Calculated properties

V3Al (110) (P4/mmm), 8.6 Å film by SOGGA (remark: doubtful: it includes the strain energy of another functional's geometry) → surface energy γ 2.65 J m⁻²
Nb2Cu3Al (10-10) (P63/mmc), 8.5 Å film by HSE12s → DOS within ~0.2 eV of E_F 0.469 states/eV per atom, spin polarisation in the vicinity of the Fermi level 3.32 %, maximum atom-resolved spin moment 0.542 μ_B
HfSeHBr (R3m) by rev-vdW-DF2 → electron effective mass m* 0.61 mₑ
U2Ir2Sn (100) (P4/mbm), 11.4 Å film by DFT (r2SCAN) → DOS within ~0.2 eV of E_F 1.080 states/eV per atom, spin polarisation in the vicinity of the Fermi level 54.97 %, maximum atom-resolved spin moment 2.447 μ_B
Mn2NiO8, two-dimensional structure by hybrid DFT (HSE06) → calculated largest gap near E_F 2.943 eV, calculated E_gap (HOMO-LUMO) 2.943 eV, maximum atom-resolved spin moment 1.718 μ_B
Na4SeS3 (P3m1) by DFT (PBEsol) → V/N 22.3 A^3/atom
δ-Al3Ni2 (P-3m1) by optB88-vdW → DOS within ~0.4 eV of E_F 0.287 states/eV per atom
Ca4PdAg (P4/mcc), Ni at the Pd position (Ni_Pd), 1 in 4 by AM05 → DOS within ~0.4 eV of E_F 0.690 states/eV per atom
La2Ir5B4 (Fmmm) by DFT (r2SCAN) → DOS within ~0.4 eV of E_F 0.249 states/eV per atom
Sc2FeCo3 (R-3m), Hf at the Sc position (Hf_Sc), 1 in 8 by DFT (PBEsol) → DOS within ~0.4 eV of E_F 1.073 states/eV per atom, spin polarisation in the vicinity of the Fermi level -23.67 %, net spin magnetic moment per cell 13.83 μ_B, maximum atom-resolved spin moment 1.897 μ_B
Co4Pt3Pd (P4/mmm), Ir at the Pt position (Ir_Pt) (site 1 of 2), 16.7% Ir by DFT (r2SCAN) → DOS within ~0.4 eV of E_F 0.863 states/eV per atom, spin polarisation in the vicinity of the Fermi level -61.67 %, net spin magnetic moment per cell 19.82 μ_B, maximum atom-resolved spin moment 2.130 μ_B
MnFe8 (100) (I4/mmm), 8.4 Å film by PBEsol+DMFT → largest paramagnetic-state d-shell local moment at long times 2.589 μ_B, highest instantaneous on-site magnetic moment of the d electrons 2.800 μ_B